Computed values

| Compound | Symmetry | Case | Method | Remark | Surface energy σ [J m⁻²] |
|---|---|---|---|---|---|
| Ta2Al | I4/mcm | (101) surface, 17.8 Å film | EAM (force field) | - | 1.5 |
| rhombohedral K$_4$HgP$_2$ | R-3m | (11-20) surface plane, 14.0 Å thick film | PBEsol | - | 0.3 |
| monoclinic SrCa$_5$O$_6$ | C2/m | (010) surface plane, 5.1 Å thick film | HSE06 | - | 1.8 |
| tetragonal MgYSc | P4/nmm | (100) surface plane, 5.0 Å thick film | PBEsol | - | 1.2 |
| tetragonal Ti$_4$RuAg | P4/mmm | (110) surface plane, 6.4 Å thick film | PET-OMAD-S (machine-learned potential) | - | 2.0 |
| orthorhombic Au$_5$Ag | Cmmm | (100) surface plane, 12.4 Å thick film | SOGGA | doubtful: it includes the strain energy of another functional's geometry | 1.3 |
| tetragonal HfTiTaPd | P4mm | (110) surface plane, 4.6 Å thick film | mBEEF | doubtful: it includes the strain energy of another functional's geometry | 1.9 |
| tetragonal Nb$_5$Te$_4$ | I4/m | (101) surface plane, 3.4 Å thick film | LDA | doubtful: it includes the strain energy of another functional's geometry | 1.4 |
| In3Se2S2 | C2/m | (110) surface, 7.4 Å film | BEEF-vdW | doubtful: it includes the strain energy of another functional's geometry | 0.4 |
| tetragonal Ba$_2$MoO$_4$ | I4/mmm | (001) surface plane, 13.5 Å thick film | OFR2 | doubtful: it includes the strain energy of another functional's geometry | 0.5 |
| LiScSi2O6 | C2/c | (001) surface, 7.5 Å film | r2SCAN+D3(BJ) | - | 1.7 |
| ilmenite-type zinc metatitanate | - | (10-11) surface plane, 12.5 Å thick film | HISS | doubtful: it includes the strain energy of another functional's geometry | 1.2 |
| orthorhombic Fe$_2$Pt$_3$ | Fdd2 | (010) surface plane, 12.9 Å thick film | EAM (force field) | doubtful: the cells may differ in a second way, such as a distortion that only some of them made, so their differences needn't come from the stated change | 2.6 |
| monoclinic AgCuGeSe$_3$ | Cc | (010) surface plane, 18.1 Å thick film | PBEsol | - | 0.4 |
| rhombohedral Li$_4$BaBi$_2$ | R-3m | (10-11) surface plane, 12.4 Å thick film | SCAN+rVV10 | doubtful: it includes the strain energy of another functional's geometry | 0.5 |
| tetragonal LaAgOSe | P4/nmm | (101) surface plane, 11.2 Å thick film | MACE-MPA-0 (machine-learned potential) | - | 0.7 |
| monoclinic Ru$_2$Si | C2/m | (001) surface plane, 5.4 Å thick film | PET-OMAD-S (machine-learned potential) | - | 2.6 |
| tetragonal NiCuTe | P4/nmm | (001) surface plane, 17.3 Å thick film | PBEsol | - | 0.5 |
| V₂TiMoO₈ | Immm | (001) facet, 9.8 Å film | HSE06 | doubtful: it includes the strain energy of another functional's geometry | 0.4 |
| hexagonal Y$_3$Ni$_2$AuIn$_3$ | P-62m | (10-10) surface plane, 6.5 Å thick film | vdW-DF2 | doubtful: it includes the strain energy of another functional's geometry | 1.0 |
| tetragonal Co$_3$Pt | I4/mmm | (100) surface plane, 7.2 Å thick film | HSE06 | doubtful: it includes the strain energy of another functional's geometry | 1.6 |
| Sc3Cu2Al | P4/mmm | (101) surface, 9.2 Å film | WC | doubtful: it includes the strain energy of another functional's geometry | 1.9 |
| orthorhombic Nb$_2$RhAu$_2$ | Immm | (010) surface plane, 8.0 Å thick film | HISS+SOC | doubtful: it includes the strain energy of another functional's geometry | 2.3 |
| orthorhombic CsRbTlSb | Imm2 | (010) surface plane, 6.2 Å thick film | r2SCAN | - | 0.1 |